Simulation summary

With rev-vdW-DF2, we obtain for SiH3N(CH3)2(ads) on (Ni,Si)-terminated NiSi(111) with Cl preadsorbed at 6.9 nm⁻² (surface cell area 1.16 nm²) a net Bader charge on the adsorbate of 0.22 e, a work function change on adsorption of -0.84 eV and a highest harmonic wavenumber of the adsorbate of 3024 cm-1.
Calculations on an In atom (bonded to 5 O; 3.56 Å from the defect) at an O vacancy holding two H (charge +2; as one H on metal and a hydroxyl; the missing O was bonded to 3 In and 1 Zn; nearest metals In at 2.1 Å, In at 2.1 Å, In at 2.6 Å, Zn at 2.9 Å and In at 3.2 Å) in amorphous In-Zn oxide (In:Zn = 2:1) with LAK on r²SCAN geometries (remark: such values missed their lab check, which had only other elements; a learned potential made the glass) yield a quadrupole coupling C_Q of ¹¹⁵In of 254 MHz.
With PBEsol on HSE06 geometries, we obtain for the S-F pair (S_O–F_i) in monoclinic hafnium dioxide (P21/c) (charge 0, spin 1/2, on the O site with 3 Hf at a mean 2.08 Å, about C1 symmetry, nucleus: O with 4 Hf at 2.16 to 2.31 Å, 2.94 Å from the atom with the most spin) (remark: this charge is never the stable one; the sign means little, as η is near 1) a quadrupole coupling eQVzz/h of ¹⁷O of 0.67 MHz.
With HSE06 (relaxed in HSE06), we obtain for the N_O defect in a-In-Zn-O (In/Zn = 1/5) (at an O site with original Zn–O bonds of 2.08 and 2.08 Å and In–O bonds of 2.20 and 2.31 Å) (remark: a learned potential made the glass; not checked against measurements, and a related check on crystals missed; the RPA puts such levels lower in energy; one site in one model; includes a lasting rearrangement of the glass) a transition level below conduction band (+1/-1) of 0.63 eV.
Calculations on a parallel-aligned van der Waals bilayer of MgCl2 atop GaS undergoing the AbbA BcA to AbbA CaB sliding transition (stacking notation starts at the bottom, capitals mark anions, common in-plane lattice imposed on the layers) with optB86b-vdW (remark: not checked against measurements) yield a lattice constant of 3.603 Å, a change in the electrostatic potential step (vacuum above minus below) of -2.0 mV, a switchable 2D polarization (half the magnitude of the change in the vertical dipole per area) of 0.009 pC/m and a peak interlayer shear stress (out of AbbA CaB stacking) of 239 MPa.
With r2SCAN meta-GGA, we obtain for the Mg-Si pair (Mg_In–Si_In) in cubic indium sesquioxide (charge 0, C1 symmetry, local vibrational mode: the highest of 6 found about its light atoms, mainly a stretch of O-Si) (remark: its lab check passed, but had no case like this; the structure may be metastable in r2SCAN; further local modes may be missing) an isotope shift of the harmonic wavenumber (³⁰Si in place of ²⁸Si at the defect's Si) of -12.5 cm-1 and an isotope shift of the harmonic wavenumber (¹⁸O in place of ¹⁶O at an O 1.67 Å from the defect's Si) of -12.4 cm-1.
Calculations on the Zn-H pair (Zn_Al–H_i) in α-aluminium oxide (R-3c) (charge +1, spin 1/2, about C1 symmetry, nucleus: Al with 6 O at 1.84 to 1.95 Å, 1.93 Å from the atom with the most spin) with HSE06 hybrid DFT (remark: the sign means little, as η is near 1) yield a quadrupole coupling eQVzz/h of ²⁷Al of 3.65 MHz and a field-gradient asymmetry η of 0.92.
With PBEsol on HSE06 geometries, we obtain for the Zn-Ni pair (Zn_Si–Ni_i) in diamond cubic elemental silicon (Fd-3m) (charge -1, spin 1/2, about Cs symmetry, nucleus: Zn with 4 Si at 2.31 to 2.52 Å and 1 Ni at 2.38 Å, part of the defect, 2.38 Å from the atom with the most spin) (remark: the isotropic part lacks core polarization) an isotropic ⁶⁷Zn hyperfine coupling a of -0.65 MHz and an axial ⁶⁷Zn hyperfine coupling b (A∥ = a + 2b) of 5.88 MHz.
With HSE06 hybrid DFT, we obtain for an N vacancy near the interface of Si3N4 on the polar faces of Al0.25Ga0.75N (3.9 Å into the Al0.25Ga0.75N from interface 1, the metal face, (0001), of Al0.25Ga0.75N against Si3N4, at a site bonded to 4 Ga) (remark: one site in one model; this method missed its lab check) an isotropic Ga-69 hyperfine coupling of the atom with the most spin (charge state +2) of 90.8 MHz.
With r²SCAN-D4//rev-vdW-DF2, we obtain for solid Lu(C10H10F7O2)3(phen) (C10H10F7O2 has SMILES CC(C)(C)C(=O)C=C([O-])C(F)(F)C(F)(F)C(F)(F)F) (molecular crystal, space group P21/c, 4 formula units per primitive cell, hypothetical packing copied from the Dy analogue) (remark: the same calculation in rev-vdW-DF2 missed its lab check on differences between like compounds) a static sublimation energy (no vibrations) of 175.4 kJ/mol, a sublimation enthalpy at 298 K (estimated as the static energy minus 2RT) of 170.5 kJ/mol and a D4 dispersion part of the static sublimation energy of 124.4 kJ/mol.
With r2SCAN meta-GGA, we obtain for an O atom (bonded to 1 In, 1 Ga and 1 Zn; 3.31 Å from the defect) at an O vacancy holding one H (charge -1; as H on metal; the missing O was bonded to 1 In, 1 Ga and 1 Zn; nearest metals Zn at 1.7 Å, In at 1.9 Å, Ga at 2.3 Å, Ga at 2.6 Å and Ga at 3.1 Å) in am-InGaZnO4 (remark: not checked against measurements; a learned potential made the glass; it may ionize in a larger cell; metals trap two of the electrons, and in HSE06 such forms are almost never as stable as charge +1; without the cell's charged background, about 0.2 eV higher per unit of positive charge; with the core hole its sign may differ) an initial-state O 1s binding-energy shift (relative to its element's mean in the defect-free film) of -0.43 eV and an initial-state O 1s binding-energy shift (relative to the same atom without the defect) of -0.10 eV.
Calculations on gaseous Nb(iPr)Cl4 (name: tetrachloro(isopropyl)niobium) with r²SCAN-D4//ωB97X-D3(BJ) (remark: not checked against measurements) yield a vertical ionization energy of 9.38 eV, an adiabatic ionization energy of 8.13 eV, a vertical electron affinity of 2.10 eV, an adiabatic electron affinity of 2.50 eV and an anion vertical detachment energy of 2.66 eV.